Calculations on a two-dimensional structure of monoclinic BiSbS3 (Cm, #8) (2 ML) with PBE+D3(BJ) yield an average electron effective mass of 0.39 m0.
With HSEsol, we obtain for a two-dimensional structure of monoclinic CoC2N2S2 (C2/m, #12) (2 ML) an E_vac − E_CBM of 4.09 eV.
Calculations on a (001)-oriented slab of InTe (thickness ~9 Å, Ga replacing the outermost In atoms) with RPBE yield a DOS near E_F (about ±0.2 eV) of 0.523 states/eV per atom.
With vdW-DF, we obtain for In incorporated on the Cd sublattice in spinel CdCr2O4 (Fd-3m, #227) (1 out of 4) (remark: doubtful: it includes the strain energy of another functional's geometry) a ΔE_sub of 0.92 eV.
With PET-OMAD-S (machine-learned potential), we obtain for neutral antisite Ag on the Ge sublattice (next to 3 Ag and 6 Sc) in trigonal ScAgGe (P31m, #157) (27-atom supercell, referenced to the pure elements) an energy of formation of 1.98 eV.
Calculations on a neutral Cu vacancy (site 1 of 2) in Mg3CdCu8 (P-4m2) (24-atom cell) with DFT-r2SCAN yield a DOS near E_F (about ±0.4 eV) of 0.352 states/eV per atom.
With DFT-PBE, we obtain for FePtGeSi (P21) (remark: doubtful) a smallest interatomic separation of 2.318 angstrom.
Calculations on the (001) face of orthorhombic CoB (Pnma, #62) (7.8 Å thick film) with DFT-PBEsol yield a surface energy of 3.60 J m⁻².